First-principles data

When a random O atom in low-density amorphous structure of InGaZnO4 at 5.53 grams per cubic centimetre (pristine) is calculated with r²SCAN with a full core hole (remark: such values missed their lab check; a learned potential made the glass), the O K-edge XAS onset energy averaged over 64 sites (at a cross section of 0.25 Mb, broadened by 1 eV, aligned to the experimental ZnO peak) is 532.04 eV, the minimum O K-edge absorption onset over 64 sites (cross-section threshold 0.25 Mb, 1 eV broadening, calibrated to the measured ZnO peak) is 530.65 eV, the 64-site maximum of the O K-shell photoabsorption threshold Eth (0.25 Mb crossing, 1 eV smearing, calibrated to the experimental ZnO peak position) is 532.86 eV, the site-to-site variation in the oxygen K-edge onset (1σ, 64 sites) is 0.45 eV, the average O K-edge NEXAFS onset energy (5 sites each bonded to 2 Ga and 1 Zn, 0.25 Mb cross-section criterion, 1 eV broadening, aligned using the experimental ZnO peak) is 532.43 eV and the average O K-edge NEXAFS onset energy (5 sites each bonded to 1 Ga and 2 Zn, 0.25 Mb cross-section criterion, 1 eV broadening, aligned using the experimental ZnO peak) is 532.27 eV.

We ran r²SCAN+rVV10 on wurtzite Al0.75Sc0.25N with Ti on 8.33% of the cation sites and C on 8.33% of the anion sites (stress-free, one quasi-random Al32Sc12Ti4C4N44 cell, lowest unconstrained path found for polarization reversal in 48 formula units) (remark: not checked against measurements) and found that its transition-state energy for polarization switching, relative to the initial polar state is 66.7 meV per formula unit.

We ran r²SCAN with semicore states on an In atom (bonded to 6 O at 2.12 to 2.43 Å) in amorphous In-Ga-Zn oxide (In:Ga:Zn = 10:1:1) (defect-free, quenched sample 5) (remark: such values missed their lab check, which had only other elements; a learned potential made the glass; the sign means little, as η is near 1) and found that its ¹¹⁵In quadrupolar coupling constant C_Q is -214 MHz.

We ran HSE06 on r²SCAN geometries on an In atom (bonded to 6 O; 2.62 Å from the defect) at two interstitial H from a split H2 (charge 0; as one H on metal and a hydroxyl; the metals nearest to either H are Zn at 1.7 Å, Zn at 2.0 Å, In at 2.5 Å, In at 2.6 Å and In at 2.6 Å) in amorphous In-Ga-Zn oxide (In:Ga:Zn = 5:1:3) (remark: such values missed their lab check, which had only other elements; a learned potential made the glass; the sign means little, as η is near 1) and found that its ¹¹⁵In quadrupolar coupling constant C_Q is -198 MHz.

When Pt diffusion along the coincidence interface of Rh(111) with Al-terminated α-Al2O3(0001) (matched at 3:1 surface cells, rotated by 30°, Al2O3 strained by -2.2% and -2.2%) is calculated with DFT-r2SCAN (remark: this method missed its lab check; an idealized interface; the cell's two interfaces act on each other across the thin layer), the Pt_Rh–V_Rh pair migration barrier along [-101] is 1.67 eV and the Pt_Rh–V_Rh pair migration barrier along [1-21] is 1.67 eV.

When anti-site disordering in trichromium silicide in Pm-3n, #223 (LRO parameter S = 0.75 (S = 1 ordered, S = 0 random), ferromagnetic starting moments, static lattice, direction-averaged, two-current model with spin channels in parallel) is calculated with LDA + Kubo-Greenwood on PBEsol geometries (remark: not checked against measurements; spin mixing could raise it), the residual resistivity ρ0 is 99.1 μΩ-cm.

When a Ga atom (bonded to 5 O at 1.87 to 2.25 Å) in amorphous form of Ga2O3 (non-defective cell, melt-quench realization 5) is calculated with r²SCAN with semicore states (remark: such values missed their lab check; a learned potential made the glass), the ⁷¹Ga QCC (C_Q) is -17.1 MHz.

When the reaction Hf-O + HCl → Hf-Cl + H-O of one molecule with one Hf-O bond in amorphous HfAl2O5 network (at one 3.89 Å bond picked for a low transition state and for a low product, with the attacked Hf bonded to 6 O, and the leaving O to 1 Al and 2 Hf at angles of 64°, 67° and 134° to the bond) is calculated with PBE0-D3(BJ) on r²SCAN+rVV10 geometries (remark: a learned potential made the glass; the molecule falls apart with no barrier; the attacked bond doesn't fully break), the computed Eg(Γ) of the product cell is 6.48 eV.

We ran harmonic transition-state theory on r²SCAN+rVV10//rev-vdW-DF2 on the reaction CoCp(CO)2* → CoCp(CO)* + CO* on Co/Si-terminated CoSi(100) precovered with 14.1 Si per nm² (simulation cell of 1.56 nm² in the surface plane) (remark: the same calculation in rev-vdW-DF2 missed its lab check on clean surfaces' barriers; the surface itself rearranges; only an estimate, as no saddle converged; the slab's lower magnetic state isn't used; may be too fast, as any rise to the separated fragments isn't counted) and found that its log10 k_fwd (s⁻¹) at 200 °C is 10.4, its log10 k_fwd (s⁻¹) at 300 °C is 10.7, its log10 k_fwd (s⁻¹) at 400 °C is 11.0 and its log10 of the reaction probability per incident gas molecule at 300 °C is 0.0.

When the reaction Ge-S + NH3 → Ge-NH2 + H-S of one molecule with one Ge-S bond in amorphous GeS2 network (local geometry of one site selected for a low transition state: Ge–S 2.15 Å, Ge–S–Ge 105°, 3 S nearest neighbours at the attacked Ge, 2 Ge at the leaving S) is calculated with transition-state theory on r²SCAN+rVV10 (remark: not checked against measurements; a learned potential made the glass; the highest of 2 saddles; no tunnelling or back reaction), the log10(A/s⁻¹) at 900 °C (ZPE term included in A) is 13.7.

When molybdenum disilicide in P6222, #180 (C40-type, [10-10] tensile loading, transverse and shear stresses relaxed) is calculated with DFT-r2SCAN (remark: treated as a metal, though r2SCAN gives it a small gap), the length of the most stretched Mo–Si bond at 0% tensile strain is 2.669 angstrom, the length of the most stretched Mo–Si bond at 1% tensile strain is 2.698 angstrom, the length of the most stretched Mo–Si bond at 2.5% tensile strain is 2.742 angstrom, the length of the most stretched Mo–Si bond at 5% tensile strain is 2.821 angstrom, the length of the most stretched Mo–Si bond at 7.5% tensile strain is 2.906 angstrom and the length of the most stretched Mo–Si bond at 10% tensile strain is 2.996 angstrom.

We ran ωB97X-D3(BJ) on the ReClF5···AlCl2F product complex formed by gas-phase ligand exchange between ReF6 and AlCl3 (multiplicity: doublet) and found that its d(Re–F) for the bond broken by the reaction is 3.64 angstrom, its Mayer bond order of the Re–F bond broken in the reaction is 0.00, its d(Al–Cl) for the bond broken by the reaction is 3.56 angstrom, its Mayer bond order of the Al–Cl bond broken in the reaction is 0.00, its d(Re–Cl) for the bond formed by the reaction is 2.20 angstrom and its rhenium-chlorine bond order from Mayer analysis for the bond that the reaction forms is 1.38.

We ran rev-vdW-DF2 on an ordered monolayer of the amine C18H39N (R-NH2 → RNH2*, R = octadecyl) on bare tetragonal SrTiO3(001), SrO-ended (remark: not checked against measurements; a small difference, which magnifies errors) and found that its differential reaction energy per molecule from 3.30 to 4.95 molecules/nm² (negative = favorable) is -2.2 eV.

We ran DFT-HSE06 on interstitial Ir in α-Al2O3 in R-3c (charge +2, spin 1/2, about Ci symmetry, nucleus: O with 4 Al at 1.90 to 2.15 Å and 1 Ir at 2.03 Å, 2.03 Å from the atom with the most spin, mean of 4 alike) and found that its ¹⁷O HFC principal value Aii (lowest in magnitude) is -2.03 MHz, its ¹⁷O principal hyperfine coupling constant (middle by magnitude) is -2.36 MHz, its largest-magnitude principal value of the ¹⁷O hyperfine tensor is -6.99 MHz and its A_iso^core(¹⁷O) is 0.25 MHz.

We ran ωB97M-V//ωB97X-D3(BJ) on the gas-phase dissociative ionization e⁻ + AsCl2(OiPr) → AsCl2 + OiPr⁺ (rearranged) + 2 e⁻ (remark: not checked against measurements) and found that its 0 K thermochemical threshold energy is 8.80 eV.

When a vertically stacked bilayer of PtSSe over SnS2 (PtSSe ordered Se-Pt-S from below) in AbC AbC stacking (anion positions in capital letters, lowest plane first, strained to remove the lattice mismatch) is calculated with optB86b-vdW (remark: not checked against measurements), the VBM energy with the top-side vacuum level set to zero is -6.500 eV and the vacuum-aligned CBM (top-side vacuum reference) is -6.093 eV.

When one F atom on free-standing monolayer h-BN with a six-atom hole (one ring) (at the transition state for permeation) is calculated with r²SCAN+rVV10 (remark: the top is no saddle, but the path's highest minimum), the distance from the midplane of the sheet is 0.12 angstrom, the Bader charge q on the F atom is -0.82 e, the site-projected magnetic moment of F inside its PAW sphere is 0.05 Bohr magnetons, the distance d(F–B) from the guest F to the sheet's closest B is 1.34 angstrom, the max. atomic displacement (sheet) is 0.32 angstrom and the distortion energy of the sheet is 0.95 eV.

We ran DD-r²SCAN on a germanium–boron defect pair (Ge_C–B_C) in diamond (carbon) (ground-state configuration in each charge state) and found that its charge-state +1 relaxation volume, Fermi level pinned to the valence band edge is 11.9 Å³, its relaxation volume at charge +1, Fermi level at the bottom of the conduction band is 12.7 Å³, its gradient of formation energy against tensile biaxial strain, (001) plane, charge +1, p-type limit (EF at VBM) is -620 meV/%, its rate of change of the formation energy with uniaxial-stress tensile strain along [110], q = +1, Fermi energy at the valence band edge, lowest value over orientations is -373 meV/% and its strain coefficient of the formation energy (tension positive) for uniaxial loading along [110] with free lateral relaxation, most positive over orientations, charge +1, Fermi level at EV is -241 meV/%.

When random substitution of aluminum by tungsten in ruthenium aluminide in Pm-3m, #221 (Al-site fraction 12%, overall site fraction 6.1/100) is calculated with LDA on PBEsol geometries, the N(EF) is 0.65 states/(eV atom).

We ran PBEsol at r²SCAN's lattice on a phosphorus–arsenic defect pair (P_N–As_N) in wurtzite gallium(III) nitride (defect charge 0, C1 point symmetry) and found that its ⟨d(P–Ga)⟩ over 4 Ga neighbors of the defect P is 2.200 angstrom.

We ran DFT-HSE06 on aluminum on the carbon site (Al_C) in 4H-silicon carbide in P63mc, #186 (quasi-cubic C site, spin moment 0 μB in charge state +5 and 1 μB in charge state +4) (remark: it has rearranged away from the named sites; an unsure charge correction; such barriers missed their lab check, and real ones can be far lower) and found that its classical barrier for hole capture at charge state +4 (configuration-coordinate diagram) is 0.09 eV and its hole capture barrier from Marcus theory (initial charge state +4) is 0.09 eV.

We ran r²SCAN+rVV10 on cation–anion codoped Pca2₁ ZrO2 (Al on 6.25% of cation sites, Cl on 3.12% of anion sites) (stress-free, Zr30Al2O62Cl2 SQS supercell, one configuration) and found that its mean Born effective charge on Al atoms is 3.32 e, its mean Born effective charge on Zr atoms is 5.35 e, its mean Born effective charge on O atoms is -2.66 e and its mean Born effective charge on Cl atoms is -1.14 e.

When interstitial H near the interface of nitrided SiO2 on 4H-SiC(11-20) (within amorphous SiO2, 2.1 Å off interface 1, attached to 1 N in charge state q = +1, to 1 Si in charge state q = -1) is calculated with DFT-r2SCAN (remark: one site in one model; its rebonding leaves an atom further out short of a bond; its depth differs with its charge; the same calculation in HSE06 missed its lab check), the effective correlation energy U_eff at charge state 0 is -1.67 eV.

We ran DFT-HSE06 on Si on Hf's site next to a vacancy of O in HfSiO4 in I41/amd (charge +1, spin 1/2, about Cs symmetry, nucleus: Si with 5 O at 1.69 to 1.98 Å and 1 Si at 2.54 Å, part of the defect, 4.28 Å from the atom with the most spin) (remark: this charge is never the stable one; the isotropic part lacks core polarization) and found that its ²⁹Si Fermi contact term is -0.10 MHz and its A_dip(²⁹Si) (A∥ = A_iso + 2A_dip) is -0.40 MHz.

When cadmium on the zirconium site (Cd_Zr) in m-zirconium oxide (spin state with total moment 2 μB for defect charge +2 and 1 μB for defect charge +1) is calculated with DFT-HSE06 (remark: the same atoms are lower as another defect; the host also self-traps holes; such energies were too low in their lab check), the vertical optical transition energy for hole ionization at q = +2 is 1.51 eV.

We ran PBEsol on r²SCAN+rVV10 geometries on Nb-substituted perovskite KTaO3 (4 Nb on Ta sites per 8 formula units) (stress-free SQS, single configuration, sp. gr. Cc, pseudocubic c ≥ b ≥ a) (remark: not checked against measurements) and found that its average BEC of Nb along a is 8.33 e, its bb component of the Born effective charge tensor averaged over Nb sites is 8.32 e, its average dynamical effective charge of niobium in the c direction is 8.32 e, its average BEC of O along a is -3.22 e, its bb component of the Born effective charge tensor averaged over O sites is -3.21 e and its average dynamical effective charge of oxygen in the c direction is -3.21 e.

When a surface O atom (bonded to H and Si, and to Sn of the adsorbate; donating an H bond to O; level with the adsorbate-free surface's top heavy atom) beside intact adsorbed SnCl4 on Si(100)-(2×1), with one OH and one H on each dimer, and every OH on the same side of the row (coverage 0.85 per nm²) is calculated with PBEsol ΔSCF on r²SCAN+rVV10 geometries (remark: its lab check passed, but had no case like this; the surface is metastable, as it has a lower form; at best metastable, as a reacted form is lower), the O 1s BE (vs. E_vac of the adsorbate-free surface, one-point calibration to experiment) is 537.11 eV.

We ran DFT-r2SCAN on an O atom (bonded to 3 In and 1 Zn; 3.10 Å from the defect) at interstitial H (charge -1; as H on metal; nearest metals Zn at 2.0 Å, In at 2.0 Å, Zn at 2.0 Å, Zn at 2.3 Å and Zn at 3.1 Å) in a-In-Zn-O (cation ratio In:Zn = 2:1) (remark: such values missed their lab check; a learned potential made the glass; it may ionize in a larger cell; usually not the lowest form at this charge) and found that its ¹⁷O quadrupolar coupling constant C_Q is 1.71 MHz and its asymmetry parameter of the nuclear quadrupole interaction is 0.78.

We ran ωB97M-V/SMD//B3LYP-D4 on the transition state in the aqueous cleavage of the Hf-N bond of Hf(OH)3-NH2 (a cluster model of the oxidised surface of a nitride of Hf) by acid hydrolysis with H3O⁺ (3 further explicit waters, etchant at 1 mol/L, hydrolysis; at this point: Hf-N breaks) and found that its Wiberg bond order between the central Hf and the leaving N is 0.12.

When the band of the symmetric Hf-O stretch of O bonded to C and Hf (mixed with the O-C stretch of CH3 bonded to O; one mode per cell) at the reacting site after the step O-Hf(OMe)3* + H2O → O-Hf(OH)(OMe)2* + MeOH (earlier: Hf(OMe)4 monomer binds at O-H and loses OMe as MeOH) on OH-terminated α-cristobalite SiO2(101) with 4.9 single Si-OH groups per nm² (lateral cell size 1.6 nm²) is calculated with r²SCAN+rVV10 (remark: the product may have lower forms), the d_avg of the bonds involved in the stretching mode is 1.905 angstrom and the longitudinal interatomic force constant (Cartesian IFC) of the bond is 25.3 eV/Å².

When a Si atom (bonded to 1 H at 1.49 Å and 3 Si at 2.27 to 2.36 Å; bonded to the added H; 2.0 Å into the Si from the interface) at a Si vacancy with added H (charge +1; 3.1 Å into the Si from the interface) in a stack of SiO2-covered Si(001) (model #3) is calculated with r²SCAN ΔSCF on HSE06 geometries (remark: atoms' shifts narrowly missed their lab check; one small model of the interface; atoms move off their sites; the frozen core made Si's shifts 12% too large in test molecules), the ΔEB(Si 2p) referenced to the mean EB inside the Si without the defect is 0.09 eV.

We ran B3LYP-D4/C-PCM on the breaking of the Ge-Si bond in a cluster model of SiGe, Ge(OH)F2-SiH3, on reaction with HF in the aqueous phase (3 extra explicit H2O, [etchant] = 1 M, associative pathway) (remark: this method missed its lab check; ωB97M-V's barriers for Ge and SiGe are far above those from measured etch rates) and found that its ΔG(lower → upper point) at T = 25 °C using the barrier-determining pair from ωB97M-V is 203.4 kJ mol⁻¹.